At the rev-vdW-DF2 level, Ta(C2H4)I4 adsorbed on Al-terminated Al3Ta(110) shows a longest Ta–I bond in the adsorbed species of 3.06 angstrom.